Simulation summary

Compound; Space group; experiment; Functional; Remark; Result
c-zirconium(IV) nitride; I-43d; "band gap = 1.6 eV (cubic Th3P4 type, direct; spectroscopy combined with theory, soft X-ray spectroscopy)"; G0W0 with spin-orbit coupling; -; theoretical band gap 1.45 eV
lutetium oxyhydride(111) slab; F-43m; -; r²SCAN; may be polar; surface energy per unit area 1.22 J/m²